Computed values

[HSE12] Al2NiRu [P4/mmm]: θ_D from the mean sound velocity = 583.8 K